Calculated properties

an atom of titanium in place of silicon at the coincidence boundary between (0001)-oriented ruthenium and the Si-terminated (111) face of CoSi2 (area per solute 0.86 nm², surface cell ratio 7:13, relative rotation 5.2°, residual Ru strain 2% / 2%) was studied in RPBE (remark: not checked against measurements; an idealized interface, with no sites tried inside the Ru), where its impurity segregation energy at the most favourable site with respect to a substitutional lattice site in bulk CoSi2 (negative = exothermic) equals -0.49 eV.